DFT results

With HSEsol, we obtain for the Cl₃K(001) surface (space group P-1) (d_slab = 7.6 Å) a calculated bandgap energy of 4.08 eV.
Calculations on the CdNa₂S₄Sn(100) surface (space group I-4) (d_slab = 16.1 Å) with HSE06 hybrid DFT yield a calculated bandgap energy of 2.95 eV.